Task: estimate the AK13 result for Hf2PtS4Se2 in C2/m.
Answer: computed band gap 1.18 eV